β-Si3N4(10-10) with 4.5 NH2 and 4.5 NH per nm², etch step (*N)2SiF2 + H2O(g) → (*N)SiF2(OH) + *NH (H2O breaking the Si-N back bond; once the site has reacted with 1 HF), 1.32 nm² cell by r²SCAN+rVV10 => Si-O distance at the transition state (a bond that the reaction forms) 1.83 Å, N-H distance at the transition state (a bond that the reaction forms) 1.35 Å, scissile O–H bond length in the transition structure 1.16 Å, scissile Si–N bond length in the transition structure 2.10 Å, lower bound on the magnitude of the TS imaginary frequency 895 cm-1
(101) surface of α-cristobalite SiO2 with 4.9 Q³ silanols per nm², reaction O-Si(SiCl3)Cl2* + OH → O-Si(SiCl3)Cl(OH)* + Cl (ligand's substitution by a radical; following O-H* + Si2Cl6 → O-Si(SiCl3)Cl2* + HCl; the grafted Si is bonded to one O of the surface; SiCl3 = trichlorosilyl), in-plane supercell area of 1.63 nm² by r²SCAN+rVV10 => saddle-point distance R(Si···O) of the bond formed in the reaction 2.36 Å, TS bond length of the scissile Si-Cl bond 2.08 Å
mixed OH/H termination of Si0.5Ge0.5(100), with OH on the dimer Si and H on the dimer Ge, on alternate sides of the row, etch step (*GeH)(*Si)2Si(OH) + H2O(g) → (*Si)2Si(OH)2 + *GeH2 (H2O breaking the Si-Ge dimer bond), Si site with starting neighbours O 1.66 Å, Si 2.35 Å, Si 2.37 Å, Ge 2.47 Å, cell area 1.22 nm² by r²SCAN+rVV10 (remark: one random arrangement of the alloy) => silicon-oxygen distance in the transition-state geometry, for the bond that forms 1.90 Å, germanium-hydrogen distance in the transition-state geometry, for the bond that forms 2.39 Å, r(O-H) at the TS, bond broken 0.98 Å, r(Si-Ge) at the TS, bond broken 3.08 Å, minimum possible magnitude of the TS imaginary frequency 160 cm-1